Calculated properties

1. Hg2SnS (P21/m): r²SCAN+rVV10 400–700 nm absorption cross section per volume of a sphere in water in the small-particle limit 12 μm²/μm³, 700–1350 nm absorption cross section per volume of a sphere in water in the small-particle limit 3.9 μm²/μm³
2. mercuric selenide (HgSe) (#136): r²SCAN+rVV10 400–700 nm absorption cross section per volume of a sphere in water in the small-particle limit 8.3 μm²/μm³, 700–1350 nm absorption cross section per volume of a sphere in water in the small-particle limit 3.1 μm²/μm³
3. SrAg₃As₂ (#12): DFT-r2SCAN 400–700 nm absorption cross section per volume of a sphere in water in the small-particle limit 11 μm²/μm³, 700–1350 nm absorption cross section per volume of a sphere in water in the small-particle limit 4.8 μm²/μm³
4. La₈PdAl₂ (#12): DFT-r2SCAN 400–700 nm absorption cross section per volume of a sphere in water in the small-particle limit 15 μm²/μm³, 700–1350 nm absorption cross section per volume of a sphere in water in the small-particle limit 3.9 μm²/μm³
5. titanium (Ti) (#166): DFT-r2SCAN 400–700 nm absorption cross section per volume of a sphere in water in the small-particle limit 13 μm²/μm³, 700–1350 nm absorption cross section per volume of a sphere in water in the small-particle limit 4.2 μm²/μm³
6. Hf2TiB2 (Immm): DFT-r2SCAN 400–700 nm absorption cross section per volume of a sphere in water in the small-particle limit 15 μm²/μm³, 700–1350 nm absorption cross section per volume of a sphere in water in the small-particle limit 4.4 μm²/μm³
7. SnSe₃ (#11): r²SCAN+rVV10 400–700 nm absorption cross section per volume of a sphere in water in the small-particle limit 20 μm²/μm³, 700–1350 nm absorption cross section per volume of a sphere in water in the small-particle limit 5.8 μm²/μm³
8. Ca₈CuN₂ (#12): DFT-r2SCAN 400–700 nm absorption cross section per volume of a sphere in water in the small-particle limit 37 μm²/μm³, 700–1350 nm absorption cross section per volume of a sphere in water in the small-particle limit 15 μm²/μm³
9. Ca₂Cu₃Zn (#69): DFT-r2SCAN 400–700 nm absorption cross section per volume of a sphere in water in the small-particle limit 26 μm²/μm³, 700–1350 nm absorption cross section per volume of a sphere in water in the small-particle limit 8.3 μm²/μm³
10. TiRh₄Zn₂Si (#123): DFT-r2SCAN 400–700 nm absorption cross section per volume of a sphere in water in the small-particle limit 9.2 μm²/μm³, 700–1350 nm absorption cross section per volume of a sphere in water in the small-particle limit 4.5 μm²/μm³
11. Ra₂PtScO₆ (#225): DFT-r2SCAN 400–700 nm absorption cross section per volume of a sphere in water in the small-particle limit 2.7 μm²/μm³, 700–1350 nm absorption cross section per volume of a sphere in water in the small-particle limit 5.9 μm²/μm³
12. Sr₃Al₂Si₄ (#12): DFT-r2SCAN 400–700 nm absorption cross section per volume of a sphere in water in the small-particle limit 9.0 μm²/μm³, 700–1350 nm absorption cross section per volume of a sphere in water in the small-particle limit 2.5 μm²/μm³
13. V₃C₂ (#167): DFT-r2SCAN 400–700 nm absorption cross section per volume of a sphere in water in the small-particle limit 15 μm²/μm³, 700–1350 nm absorption cross section per volume of a sphere in water in the small-particle limit 4.1 μm²/μm³
14. Mg₄MnNb₃N₈ (#166): DFT-r2SCAN 400–700 nm absorption cross section per volume of a sphere in water in the small-particle limit 9.8 μm²/μm³, 700–1350 nm absorption cross section per volume of a sphere in water in the small-particle limit 16 μm²/μm³
15. Sc₂Ag (#63): DFT-r2SCAN 400–700 nm absorption cross section per volume of a sphere in water in the small-particle limit 25 μm²/μm³, 700–1350 nm absorption cross section per volume of a sphere in water in the small-particle limit 7.6 μm²/μm³
16. Nb₆P₂N (#12): DFT-r2SCAN 400–700 nm absorption cross section per volume of a sphere in water in the small-particle limit 11 μm²/μm³, 700–1350 nm absorption cross section per volume of a sphere in water in the small-particle limit 4.5 μm²/μm³
17. Sc₄AsS₂ (#63): DFT-r2SCAN 400–700 nm absorption cross section per volume of a sphere in water in the small-particle limit 25 μm²/μm³, 700–1350 nm absorption cross section per volume of a sphere in water in the small-particle limit 8.5 μm²/μm³
18. IrBe2 (Cmcm): DFT-r2SCAN 400–700 nm absorption cross section per volume of a sphere in water in the small-particle limit 14 μm²/μm³, 700–1350 nm absorption cross section per volume of a sphere in water in the small-particle limit 6.5 μm²/μm³
19. Sc₅Ni₄Ag (#123): DFT-r2SCAN 400–700 nm absorption cross section per volume of a sphere in water in the small-particle limit 21 μm²/μm³, 700–1350 nm absorption cross section per volume of a sphere in water in the small-particle limit 9.5 μm²/μm³
20. Sr₂Ag₃AuGa₄ (#115): DFT-r2SCAN 400–700 nm absorption cross section per volume of a sphere in water in the small-particle limit 30 μm²/μm³, 700–1350 nm absorption cross section per volume of a sphere in water in the small-particle limit 3.8 μm²/μm³
21. Zr₄PtCu (#65): DFT-r2SCAN 400–700 nm absorption cross section per volume of a sphere in water in the small-particle limit 14 μm²/μm³, 700–1350 nm absorption cross section per volume of a sphere in water in the small-particle limit 4.1 μm²/μm³
22. BaCaBi (#139): r²SCAN+rVV10 400–700 nm absorption cross section per volume of a sphere in water in the small-particle limit 10 μm²/μm³, 700–1350 nm absorption cross section per volume of a sphere in water in the small-particle limit 3.3 μm²/μm³
23. HfMoAl (#62): DFT-r2SCAN 400–700 nm absorption cross section per volume of a sphere in water in the small-particle limit 13 μm²/μm³, 700–1350 nm absorption cross section per volume of a sphere in water in the small-particle limit 4.9 μm²/μm³
24. Mg₃AuIn (#221): DFT-r2SCAN 400–700 nm absorption cross section per volume of a sphere in water in the small-particle limit 12 μm²/μm³, 700–1350 nm absorption cross section per volume of a sphere in water in the small-particle limit 1.7 μm²/μm³